First-principles data

Q: What does PET-OMat-S (machine-learned potential) give for monoclinic GeAs₅ (C2/m)?
A: The V/N is 20.2 Å3/atom.

Q: What does MACE-MPA-0+D3(BJ) (machine-learned potential) give for monoclinic AlIn₂Ga₅As₇Sb (Pm)?
A: The V/N is 24.9 Å3/atom.

Task: estimate the PBEsol result for BaCdSbBr (C2/m).
Answer: V/N 33.5 Å3/atom

Q: What does PBEsol give for monoclinic Cr₂AgS₄ (C2/m)?
A: The V/N is 17.4 Å3/atom.

Q: What does EAM (force field) give for orthorhombic CoPdPt₃Ni₄ (Fmm2)?
A: The V/N is 12.5 Å3/atom.

Q: What does PBEsol give for monoclinic Ti₆C₃SO (C2)?
A: The V/N is 11.7 Å3/atom.

Q: What does PET-OMat-S (machine-learned potential) give for monoclinic Mn₂Ni₂Co (Cm)?
A: The V/N is 10.8 Å3/atom.

Task: estimate the PET-MAD-S 1.6 (machine-learned potential) result for K4MgCdSn2 (P-6m2).
Answer: V/N 36.0 Å3/atom